First-principles data

| Compound | Case | Functional | Remark | ²⁷Al nuclear quadrupole coupling constant (NQCC) [MHz] | net spin within the atom's Voronoi cell [electrons] |
|---|---|---|---|---|---|
| aluminium nitride (AlN) | (Hᵢ–Mg_Al) defect complex, charge -1, spin 1/2, about Cs symmetry, nucleus: Al with 4 N at 1.87 to 1.90 Å, 4.0 Å from the atom with the most spin | DD-PBE0 on HSE06 geometries | this charge is never the stable one | 1.96 | 0.010 |
| α-aluminum(III) oxide | Nb_Al center, charge 0, spin 1, about C3 symmetry, nucleus: Al with 6 O at 1.84 to 2.00 Å, 3.49 Å from the atom with the most spin, mean of 3 alike | DD-PBE0 on HSE06 geometries | - | -5.04 | 0.004 |